At the r2SCAN meta-GGA level, ScTiIr [P-62m] shows an energy of formation of -0.8 eV per atom.

At the r2SCAN meta-GGA level, Cu6ZnAl5 [Immm] shows a states at the Fermi level of 0.21 per eV per atom.

At the r2SCAN meta-GGA level, Co1 Ni1 Ti2 [P4/mmm] shows a states at the Fermi level per eV per atom of its element (Ti 3d) of 1.09, a states at the Fermi level per eV per atom of its element (Co 3d) of 0.25 and a states at the Fermi level per eV per atom of its element (Ni 3d) of 0.60.

According to r2SCAN+rVV10 shifted to the HSE06 gap, NaLi4I5 [I4/mmm] has an onset of direct absorption at 1 per μm of 5.19 eV, a calculated onset above band gap of 0.03 eV, an onset of direct absorption at 10 per μm of 5.80 eV, a direct absorption at 589 nm of 0.00 per μm and an efficiency of an ideal solar cell 0.5 μm thick by direct absorption of 0.0 %.

At the r2SCAN meta-GGA level, Cr1 O12 Pu3 Rb2 [C2/m] shows an effective density of valence states at 300 K of 1.4e+20 per cm³, a distance to the next valence band of its spin of 0.05 eV and a distance to the valence top of the other spin of 0.86 eV.

At the r2SCAN meta-GGA level, Ag4Zn15Al [P4/mmm] shows a nearest neighbours (Ag–Zn) of 2.74 Å, a nearest neighbours (Zn–Al) of 2.74 Å and a nearest neighbours (Zn–Zn) of 2.74 Å.

At the r2SCAN meta-GGA level, As3 Sc8 Si1 Te4 [R-3m] shows a nearest neighbours (Sc–Si) of 2.68 Å, a nearest neighbours (Sc–As) of 2.71 Å and a nearest neighbours (Sc–Te) of 2.97 Å.

According to r2SCAN+rVV10, C1 La8 S3 Se4 [R-3m] has a wavelength (dip in reflectance) of 550 nm and a reflectance (dip in reflectance) of 12 %.

At the r2SCAN meta-GGA level, YRuCu [Cmcm] shows a field gradient Vzz (Y) of -7.56 ×10²¹ V/m², a field gradient's asymmetry (Y) of 0.34, a field gradient Vzz (Ru) of -7.15 ×10²¹ V/m², a field gradient's asymmetry (Ru) of 0.74, a quadrupole coupling size (Ru) of 79.5 MHz and a highest NQR line (Ru) of 22.0 MHz.

At the r2SCAN meta-GGA level, P1 S2 Sc4 Se1 [P2/m] shows an elastic constant (C11) of 175 GPa, an elastic constant (C12) of 53.5 GPa, an elastic constant (C13) of 65.0 GPa, an elastic constant (C22) of 177 GPa, an elastic constant (C23) of 66.7 GPa and an elastic constant (C33) of 159 GPa.

At the r2SCAN+U level, Mn1 O6 Pt1 Te1 [P-31c] shows a mean spins with what they induce (Mn) of 5 μB.

According to r2SCAN+U, Ca5 Mn8 O13 [R3m] has a mean electron mass of 0.51 electron masses.

According to r2SCAN meta-GGA, Ag2 Au4 Sr3 [C2/m] has a colour CIELAB (L*) of 79, a colour CIELAB (a*) of -6, a colour CIELAB (b*) of 3 and a colour CIELAB (C*) of 7.

According to r2SCAN meta-GGA, Al2 Mg1 Sr1 [Cmcm] has an absorption of a small sphere in water (400 to 700 nm) of 14 μm²/μm³ and an absorption of a small sphere in water (700 to 1350 nm) of 4.1 μm²/μm³.

At the r2SCAN meta-GGA level, Co2 V1 Zr1 [Pnma] shows a volume of 14 Å³ per atom.

At the r2SCAN+rVV10 level, PdAu2F6 [P-1] shows an elastic constant (C45) of -5.8 GPa, an elastic constant (C46) of -6.8 GPa and an elastic constant (C56) of 2.7 GPa.

According to r2SCAN meta-GGA, Ir6 Si4 Sr1 [P-6m2] (remark: metallic, and in good metals electrons carry most of the heat) has a bulk over shear modulus of 2.13, a longitudinal sound speed of 5.34 km/s, a transverse sound speed of 2.87 km/s, a mean sound speed of 3.21 km/s, a Debye temperature of 388 K and a minimum lattice thermal conductivity of 1.0 W/(m K).

At the r2SCAN+rVV10 level, Mn1 Na2 Te6 Zr2 [C2/m] shows a mean Bader basin volume (Na) of 9.9 Å³, a mean Bader basin volume (Mn) of 13.9 Å³, a mean Bader basin volume (Zr) of 15.1 Å³ and a mean Bader basin volume (Te) of 44.4 Å³.

At the r2SCAN+rVV10 level, Ca1 Ni1 [P63/mmc] shows a mean Bader charge (Ca) of 0.98 e and a mean Bader charge (Ni) of -0.98 e.

According to r2SCAN meta-GGA, Sc1 Si2 Zn2 [C2/m] has a bulk modulus of 87 GPa.

According to r2SCAN meta-GGA, Ba1 In2 Pd2 [P4/nmm] has a volume of 25 Å³ per atom.

According to r2SCAN meta-GGA, Ni2 Sn2 Th1 [P4/nmm] has an interband ε2 (0.5 eV) of 47, an interband ε2 (0.75 eV) of 30, an interband ε2 (1 eV) of 22, an interband ε2 (1.25 eV) of 20, an interband ε2 (1.5 eV) of 20 and an interband ε2 (2 eV) of 15.

According to r2SCAN+U+rVV10 shifted to the HSE06 gap, Br4 In2 V1 [Pbam] has a refractive index at 589 nm (along a) of 2.50, a refractive index at 589 nm (along b) of 2.47 and a refractive index at 589 nm (along c) of 2.48.

At the r2SCAN+rVV10 shifted to the HSE06 gap level, TbSb3S6 [P21/m] shows a refractive index at 589 nm (at 31° from a) of 3.22, a refractive index at 589 nm (along b) of 3.54 and a refractive index at 589 nm (at 40° from c) of 3.65.